{"compound": "CeCrAsS", "space_group": "P4/nmm", "method": "PBEsol", "maximum site-projected spin moment [μ_B]": 2.699}
{"compound": "potassium dichloroargentate", "space_group": "P4/mmm", "method": "WC", "remark": "doubtful: it includes the strain energy of another functional's geometry", "E_form [eV atom⁻¹]": -1.11}
{"compound": "Ta4NbC5", "space_group": "R-3m", "system": "uniaxially strained by -1% along [0001]", "method": "TPSS", "calculated band gap Eg [eV]": 0.00}
{"compound": "VMoSSe3", "space_group": "P3m1", "method": "PBE", "remark": "doubtful: it includes the strain energy of another functional's geometry", "E_form [eV atom⁻¹]": -0.75}
{"compound": "PbMg3S4", "space_group": "R3m", "method": "PBE", "remark": "doubtful", "hole conductivity effective mass (directional harmonic mean) [m0]": 2.064}
{"compound": "CdSnO2", "space_group": "P4mm", "method": "PET-OMat-S+D3(BJ) (machine-learned potential)", "atomic volume [Å³/atom]": 16.6}
{"compound": "Cu2InAlO4", "space_group": "Imm2", "system": "ε_biax = -3% in the (100) plane", "method": "PBEsol", "remark": "doubtful", "hole conductivity effective mass (directional harmonic mean) [m0]": 2.569}
{"compound": "Pt6Ge2Si", "space_group": "P-62m", "method": "SevenNet-0 (machine-learned potential)", "atomic volume [Å³/atom]": 15.6}
{"compound": "Ti3Nb", "space_group": "Pm-3m", "method": "rev-vdW-DF2", "atomic volume [Å³/atom]": 17.3}
{"compound": "CdHgS2", "space_group": "P-4m2", "method": "RPBE", "bulk modulus B0 [GPa]": 47}
{"compound": "LiBiTi2O6", "space_group": "R3", "system": "+3% biaxial strain in the (0001) plane", "method": "PBEsol", "(0001) out-of-plane strain [%]": -1.460}
{"compound": "TaSiC2", "space_group": "P3m1", "method": "PET-MAD-S 1.6 (machine-learned potential)", "elastic tensor component C44 [GPa]": 85.77, "νH": 0.270, "speed of sound (longitudinal, polycrystalline) [km s⁻¹]": 6.801, "S-wave velocity of the polycrystalline material [km s⁻¹]": 3.817, "Debye temperature from elastic constants [K]": 549.3}
{"compound": "Ge3Si3N8", "space_group": "P-6", "system": "ε_biax = -1% in the (0001) plane", "method": "PBE", "atomic volume [Å³/atom]": 11.4}
{"compound": "Sn2HfSiO8", "space_group": "Cmm2", "method": "SevenNet-0 (machine-learned potential)", "atomic volume [Å³/atom]": 11.4}
{"compound": "SiGe", "space_group": "Pnma", "system": "uniaxially strained by +1% along [010]", "method": "PBE", "maximum distance from Si to its first-shell neighbors [Å]": 2.443, "strain averaged over the two transverse directions [%]": -0.173}
{"compound": "bismuth oxyselenide", "space_group": "I4/mmm", "system": "ε_biax = +1.6% in the (110) plane", "method": "PBEsol", "E_strained − E_unstrained [meV per atom]": 4.473, "mean biaxial stress (tension positive) [GPa]": 2.533}
{"compound": "KNaH4N2", "space_group": "Pm", "system": "at 3 GPa", "method": "PW91", "remark": "doubtful", "hole conductivity effective mass (directional harmonic mean) [m0]": 1.097}
{"compound": "Pb2GaSbO6", "space_group": "P4/mmm", "method": "PET-OMat-S (machine-learned potential)", "remark": "without LO-TO splitting", "maximum zone-center phonon frequency (no LO-TO splitting) [1/cm]": 680}
{"compound": "SnSSe", "system": "2D form, strained +4.8% along both in-plane axes", "method": "HSE06@PBE", "calculated Eg^dir [eV]": 2.133}
{"compound": "Fe3AuAlB7", "space_group": "Pm", "method": "PBEsol", "ρ [g cm⁻³]": 7.008, "average nearest-neighbour interatomic distance [Å]": 1.930, "lattice parameter a [Å]": 3.729, "b lattice parameter [Å]": 2.822, "c lattice constant [Å]": 10.53, "conventional unit-cell parameter β [°]": 92.54}
{"compound": "Ga3NAs2", "space_group": "P3m1", "system": "+1% uniaxial strain along [0001]", "method": "PBE", "atomic volume [Å³/atom]": 19.7}
{"compound": "CrGa4", "space_group": "C2/m", "method": "LDA", "calculated band gap Eg [eV]": 0.00}
{"compound": "TiFeO4", "space_group": "C222", "system": "ε = +1.5% along [110], all other strain components zero", "method": "PBEsol", "net spin moment [μB/atom]": 0.00}
{"compound": "H2SnWO6", "space_group": "R-3", "method": "PBEsol", "conduction-band effective mass [m0]": 0.90}
{"compound": "WMoSe4", "space_group": "P-6m2", "method": "LDA", "E_form [eV atom⁻¹]": -0.67}
{"compound": "La4Ni3O8", "space_group": "I4/mmm", "system": "+1% biaxial strain in the (001) plane", "method": "revPBE", "net spin moment [μB/atom]": 0.13}
{"compound": "PtS2", "system": "sheet", "method": "PBEsol", "EA [eV]": 4.59}
{"compound": "AgCrSSe", "space_group": "R3m", "system": "under 3 GPa pressure", "method": "SCAN", "maximum site-projected spin moment [μ_B]": 2.999}
{"compound": "TaNbW2", "space_group": "P2/m", "method": "PBE", "calculated band gap Eg [eV]": 0.00}
{"compound": "Pd3Bi2S2", "space_group": "C2/m", "method": "SevenNet-0 (machine-learned potential)", "E_form [eV atom⁻¹]": -0.37}
{"compound": "Hg2SSe", "space_group": "P63mc", "method": "PBEsol", "E_form [eV atom⁻¹]": -0.18}
{"compound": "alpha-boron suboxide", "system": "uniaxially strained by -3% along [0001]", "method": "SCAN", "conduction-band effective mass [m0]": 0.34}